r²SCAN with the gap of HSE06, with independent particles gives Nb2TiBi2Ba2O12 (space group R-3m) a highest principal refractive index at 450 nm of 2.42.

r²SCAN with the gap of HSE06, with independent particles gives MgI2 (space group P42/mnm) a highest principal refractive index at 450 nm of 2.22.

r²SCAN with the gap of HSE06, with independent particles predicts that ScBr3 (space group R-3c) has a highest principal refractive index at 450 nm of 2.31.

r²SCAN with the gap of HSE06, with independent particles predicts that TiMgBi2O6 (space group P21/c) has a highest principal refractive index at 450 nm of 2.72.

r²SCAN with the gap of HSE06, with independent particles gives NbBiO4 (space group P2/c) a highest principal refractive index at 450 nm of 2.86.

r²SCAN with the gap of HSE06, with independent particles predicts that ZnMoO4 (space group C2/m) has a highest principal refractive index at 450 nm of 2.34.